DFT results

| crystal | symmetry | case | method | remark | energy of substitution [eV] |
|---|---|---|---|---|---|
| LaY3O6 | R3 | hafnium dopant on a lanthanum site, substitution level 1/4 | MACE-MPA-0 (machine-learned potential) | - | -0.04 |
| Sr6PtNi | P-31c | iridium dopant on a platinum site, substitution level 1/4 | r2SCAN+rVV10 | - | 1.59 |
| Cu2CoSnSe4 | I-42m | Zn substituting for Cu, 1 in 8 | HSE06 | doubtful: it includes the strain energy of another functional's geometry | -0.10 |
| V4Mo3 | R-3m | manganese dopant on a vanadium site (site 1 of 2), substitution level 1/16 | PBEsol | - | -0.17 |
| TaMoN | P4/nmm | B substituting for N, 1 in 8 | PBEsol | doubtful | 1.85 |
| LuTaO4 | P2/c | Se substituting for O (4-fold site), 1 in 16 | PBEsol | - | 5.50 |
| K2H6PbO6 | R-3 | P substituting for O, 1 in 24 | HSE06 | - | 4.96 |
| Ta4Cr2C3 | P3m1 | tungsten dopant on a tantalum site (site 4 of 4), substitution level 1/16 | AM05 | doubtful: it includes the strain energy of another functional's geometry | 0.61 |
| YRh2Sn | I4/mmm | aluminum dopant on a tin site, substitution level 1/8 | PET-OMAD-S (machine-learned potential) | - | -0.25 |
| LaSAt | R-3m | chlorine dopant on a sulfur site, substitution level 1/8 | optB88-vdW | doubtful: it includes the strain energy of another functional's geometry | 0.61 |
| RhBiS | P213 | lead dopant on a bismuth site, substitution level 1/8 | r²SCAN | - | 0.45 |
| MgHf5Ir6 | C2/m | Pt substituting for Ir (next to 6 Hf, 4 Ir and 2 Mg), 1 in 12 | MACE-MPA-0 (machine-learned potential) | - | -0.10 |
| Pb5CdS3Se3 | Pmm2 | iodine dopant on a sulfur site (site 1 of 3), substitution level 1/6 | optB88-vdW | doubtful: it includes the strain energy of another functional's geometry | 0.75 |
| AuIn2 | Fm-3m | Ir substituting for In, 1 in 16 | HSE06 | doubtful: it includes the strain energy of another functional's geometry | 2.10 |
| Ag5ZnIn | P4/mmm | Mg substituting for In, 1 in 4 | SevenNet-l3i5 (machine-learned potential) | - | -0.37 |
| Ca2MnSbO6 | P21/m | zinc dopant on a manganese site, substitution level 1/4 | HSE06 | not the ground state; doubtful: the cell isn't fully relaxed | 2.69 |
| ordered Cd0.5Zn0.5Te | P-4m2 | manganese dopant on a zinc site, substitution level 1/8 | PET-OMat-S (machine-learned potential) | - | 0.64 |
| B2 CoGa | Pm-3m | Al substituting for Co, 1 in 16 | PET-OMat-S (machine-learned potential) | - | 1.37 |
| YZr3N4 | Pm-3m | hafnium dopant on a zirconium site, substitution level 1/12 | PET-OMAD-S (machine-learned potential) | - | 0.04 |
| Ba5Al5Sn | P-6m2 | gallium dopant on an aluminum site (4-fold site), substitution level 1/20 | HSE06 | - | -0.22 |
| Mo2PtC | P-3m1 | N substituting for C, 1 in 9 | r2SCAN+SOC | doubtful: it includes the strain energy of another functional's geometry | -0.39 |
| MgCN2 | R-3m | arsenic dopant on a nitrogen site, substitution level 1/32 | vdW-DF2 | doubtful: it includes the strain energy of another functional's geometry | 4.55 |
| MnIr2Ga | Fm-3m | Cu substituting for Mn, 1 in 8 | MACE-MPA-0 (machine-learned potential) | - | 0.71 |
| Sr2ScIr4Ge3 | P-4m2 | antimony dopant on a germanium site (4-fold site), substitution level 1/12 | r²SCAN | - | -0.40 |